(112̄0) hexagonal FrZnAs surface (space group P6̄m2), d_slab = 8.5 Å; r²SCAN+SOC; electron affinity (EA) 1.95 eV
(112̄0) trigonal ordered AlP₀.₇₅As₀.₂₅ surface (space group P3m1), d_slab = 7.8 Å; hybrid DFT (HSE06); electron affinity (EA) 3.66 eV
(100) tetragonal AgCu₂PSe₄ surface (space group I4̄2m), d_slab = 14.3 Å; hybrid DFT (HSE06); electron affinity (EA) 4.21 eV
ordered MoSe₁.₅Te₀.₅, substitutional S on the Se site (site 2 of 3) in a sheet, 1 out of 18; HSEsol (remark: doubtful); electron affinity (EA) 4.11 eV
(010) monoclinic CuAlSTe surface (space group Cc), d_slab = 4.0 Å; DFT (r2SCAN); electron affinity (EA) 3.07 eV
trigonal Sn₂NiF₆ (space group P3̄), nanosheet, 1L; LDA+U; electron affinity (EA) 3.86 eV
(100) orthorhombic Hg₂ZnS₃ surface (space group Cmc2₁), d_slab = 6.0 Å; HISS; electron affinity (EA) 3.79 eV
Fe2HfF8 (space group I-42m), (110) surface, 10.4 Å film; DFT (PBEsol) (remark: doubtful: the cell isn't fully relaxed); electron affinity (EA) 5.20 eV
MgPbSe2 (space group R3m), (11-20) surface, 10.0 Å film; sX-LDA; electron affinity (EA) 3.30 eV
Ge₂O₃, nanosheet; DFT (r2SCAN); electron affinity (EA) 1.93 eV
AgBiF4 (space group I41md), (100) surface, 11.5 Å film; DFT (r2SCAN); electron affinity (EA) 3.52 eV
TiSnS4 (space group P21/c), (010) surface, 9.2 Å film; DFT-LDA; electron affinity (EA) 5.24 eV
BaCrO4 (space group Pnma), (100) surface, 4.5 Å film; HSEsol; electron affinity (EA) 3.26 eV
(001) orthorhombic KInS surface (space group Cmcm), d_slab = 15.0 Å; r²SCAN+rVV10; electron affinity (EA) 2.92 eV
lizardite-1T (Mg₃H₄Si₂O₉), nanosheet, 2L; r²SCAN+rVV10 (remark: doubtful); electron affinity (EA) 0.56 eV
(010) monoclinic ordered PbSe₀.₅Te₀.₅ surface (space group C2/m), d_slab = 11.1 Å; DFT (PBEsol); electron affinity (EA) 4.33 eV